Calculated properties

Compound  Symmetry  Case  Method  Nearest-neighbor B-Ga distance (charge state +1) [Å]  Boron displacement from the lattice site in the +1 charge state [Å]  Nearest-neighbor B-Ga distance (charge state 0) [Å]  Boron displacement from the lattice site in the 0 charge state [Å]  Nearest-neighbor B-Ga distance (charge state -1) [Å]  Boron displacement from the lattice site in the -1 charge state [Å]
cubic Al3GaP4  No. 215  B on the P site, alloy with ordered site occupancies  DD-RSH-CAM  2.30  0.03  2.15  0.06  2.09  0.09